In4SnGeS2 (I-4) was studied in HISS, where its directionally averaged hole effective mass (harmonic mean) equals 0.954 m_0 and its alloy formation enthalpy from the I-42d parent compounds In2SnS and In2GeS equals 7.600 meV/atom.
triclinic LiLa2TaS4O2 (P1) was studied in DFT-PBEsol, where its directionally averaged hole effective mass (harmonic mean) equals 0.739 m_0, its VRH shear modulus G equals 25.97 GPa, its Hill-averaged Young's modulus equals 68.81 GPa, its VRH Poisson's ratio equals 0.325 and its longitudinal sound velocity v_l (polycrystalline) equals 4.327 km/s.
triclinic Mg2Si2P2SbAs (P1) was studied in DFT-PBEsol, where its directionally averaged hole effective mass (harmonic mean) equals 0.258 m_0, its VRH shear modulus G equals 26.05 GPa, its Hill-averaged Young's modulus equals 68.66 GPa, its highest phonon frequency at q = 0 for the cell used in the calculation equals 465.9 cm^-1, its alloy formation enthalpy from the Cc parent compounds MgSiPAs and MgSiPSb equals 7.993 meV/atom and its VRH Poisson's ratio equals 0.318.
Within r²SCAN+rVV10, trigonal Sr3Ti2ZrO9 (P-3m1) is found to have a directionally averaged hole effective mass (harmonic mean) of 1.202 m_0.
Within DFT-PBEsol, YSc3Pt4Sb4 (P-43m) is found to have a directionally averaged hole effective mass (harmonic mean) of 0.196 m_0, a VRH shear modulus G of 58.13 GPa, a Hill-averaged Young's modulus of 150.4 GPa, a highest phonon frequency at q = 0 for the cell used in the calculation of 249.5 cm^-1, an alloy formation enthalpy from the F-43m parent compounds YPtSb and ScPtSb of 8.730 meV/atom and a VRH Poisson's ratio of 0.293.
Within DFT-PBEsol, rhombohedral Ba3Ca3Bi2SbH3 (R32) is found to have a directionally averaged hole effective mass (harmonic mean) of 0.721 m_0, a VRH shear modulus G of 16.68 GPa, a Hill-averaged Young's modulus of 43.06 GPa, a highest phonon frequency at q = 0 for the cell used in the calculation of 843.5 cm^-1, an alloy formation enthalpy from the P-6m2 parent compounds BaCaBiH and BaCaSbH of 0.514 meV/atom and a VRH Poisson's ratio of 0.291.
IrRh3P4S4 (R3) was studied in DFT (r2SCAN), where its directionally averaged hole effective mass (harmonic mean) equals 0.481 m_0, its highest phonon frequency at q = 0 for the cell used in the calculation equals 468.9 cm^-1 and its alloy formation enthalpy from the P213 parent compounds IrPS and RhPS equals -0.501 meV/atom.
rhombohedral Li4BaSb2 (R-3m) was studied in DFT-PBEsol, where its directionally averaged hole effective mass (harmonic mean) equals 0.319 m_0, its VRH shear modulus G equals 24.30 GPa, its Hill-averaged Young's modulus equals 57.82 GPa, its elastic stiffness constant C11 equals 73.43 GPa and its elastic stiffness constant C12 equals 13.05 GPa.
Within DFT-PBEsol, tetragonal Al6As5Sb (P-4m2) (remark: doubtful) is found to have a directionally averaged hole effective mass (harmonic mean) of 0.251 m_0.
tetragonal Sc3O4Br (P4/mmm) was studied in DFT-PBEsol (remark: doubtful), where its directionally averaged hole effective mass (harmonic mean) equals 0.932 m_0.
tetragonal TiPtO4 (I41md) was studied in DFT (r2SCAN), where its directionally averaged hole effective mass (harmonic mean) equals 1.444 m_0.
rhombohedral Na2PbSnCl6 (R3) was studied in DFT-PBEsol, where its directionally averaged hole effective mass (harmonic mean) equals 1.065 m_0, its VRH shear modulus G equals 5.97 GPa, its Hill-averaged Young's modulus equals 16.32 GPa, its elastic stiffness constant C11 equals 28.83 GPa and its elastic stiffness constant C12 equals 19.51 GPa.
Co4P4SeS3 (R3) was studied in PBEsol+U, where its directionally averaged hole effective mass (harmonic mean) equals 0.339 m_0, its VRH shear modulus G equals 130.4 GPa, its Hill-averaged Young's modulus equals 308.4 GPa, its highest phonon frequency at q = 0 for the cell used in the calculation equals 471.1 cm^-1, its alloy formation enthalpy from the P213 parent compounds CoPS and CoPSe equals 11.32 meV/atom and its VRH Poisson's ratio equals 0.183.
Na2K2SSe (P4mm) was studied in AK13 (remark: doubtful), where its directionally averaged hole effective mass (harmonic mean) equals 3.241 m_0.
CdBeSSe (Pmn21) was studied in HLE16, where its directionally averaged hole effective mass (harmonic mean) equals 0.661 m_0.
Within DFT (r2SCAN), monoclinic Li3PSe3S (Cm) is found to have a directionally averaged hole effective mass (harmonic mean) of 1.104 m_0.